First-principles data

## NiZnInAs in P3m1
SevenNet-0 (machine-learned potential) results
formation energy per atom: -0.17 eV atom⁻¹

## orthorhombic Pt2MoAl in Pmm2, orthorhombic
MACE-MPA-0 (machine-learned potential) results
formation energy per atom: -0.56 eV atom⁻¹

## monoclinic Ni3RuGeSi3 in Pm, monoclinic
PET-OMat-S (machine-learned potential) results
formation energy per atom: -0.45 eV atom⁻¹

## BeO in Fm-3m
PBEsol+D3(BJ) results
formation energy per atom: -2.46 eV atom⁻¹
measured: BeO (hexagonal, P63mc): formation enthalpy -610.9 kJ/mol (293 K)

## tetragonal BaNa4S2I2 in P4/mmm, tetragonal
PET-MAD-S 1.6 (machine-learned potential) results
formation energy per atom: -1.57 eV atom⁻¹

## tetragonal NbTi2PbO6 in P4/mmm, tetragonal
PBE results
formation energy per atom: -2.03 eV atom⁻¹

## rhombohedral ordered InP0.2As0.8 in R3m, rhombohedral
PET-OMAD-S (machine-learned potential) results
formation energy per atom: -0.19 eV atom⁻¹

## BaHfTi2O7 in Imma
SevenNet-0 (machine-learned potential) results
formation energy per atom: -3.07 eV atom⁻¹

## HfSeTe in P3m1
LDA results
formation energy per atom: -1.09 eV atom⁻¹

## Cu2AlGaO4 in P-31m
vdW-DF-C09 results
remark: doubtful: it includes the strain energy of another functional's geometry
formation energy per atom: -1.84 eV atom⁻¹

## chalcopyrite ZnSnAs2 in I-42d
PBE+D3(BJ) results
formation energy per atom: -0.13 eV atom⁻¹
measured: formation enthalpy -58.6 kJ/mol

## monoclinic In2Cu2SSe3 in C2, monoclinic
MACE-MPA-0 (machine-learned potential) results
formation energy per atom: -0.46 eV atom⁻¹